Q: What does DFT-r2SCAN give for Sn₄Cu₂TiZr (space group P4mm)?
A: The ε1 at 633 nm is 3.8 and the dielectric loss factor ε″ at 633 nm wavelength is 29.

Task: estimate the DFT-r2SCAN result for Rb (space group I41/amd).
Answer: average atomic basin volume of rubidium from Bader analysis 97.5 Å^3

Q: What does DFT-r2SCAN give for Al₂AuPdBa (space group P4/nmm)?
A: The volume is 22.1 Å3/atom.

Q: What does r2SCAN+rVV10 give for C₁₀S₂Cl₆ (space group Pc)?
A: The density of states effective mass for electrons is 5.4 m_0, the conduction band effective density of states Nc at 300 K is 3.2e+20 per cm³, the energy of the next conduction band above the lowest one is 0.00 eV, the effective mass of a hole (m*h) is 15 m_0, the hole DOS effective mass is 13 m_0 and the valence band effective density of states Nv at 300 K is 1.2e+21 per cm³.

Q: What does DFT-r2SCAN give for Sr2CuIn7 (space group P-4m2)?
A: The intensity reflection coefficient at 450 nm is 65 %, the intensity reflection coefficient at 550 nm is 58 %, the intensity reflection coefficient at 633 nm is 62 % and the intensity reflection coefficient at 650 nm is 62 %.

Q: What does r2SCAN+rVV10 give for SrC (strontium monocarbide) (space group C2/m)?
A: The Fermi-level density of states is 0.54 per eV per atom.

Q: What does DFT-r2SCAN give for InHfY (space group P4/nmm)?
A: The Y-4d N(EF) per eV per Y atom is 0.59, the Hf-5d N(EF) per eV per Hf atom is 0.79, the In-5s N(EF) per eV per In atom is 0.020 and the In-5p N(EF) per eV per In atom is 0.33.

Q: What does DFT-r2SCAN give for Rh₂RuTa (space group P4/mmm)?
A: The formation enthalpy is -0.50 eV per atom.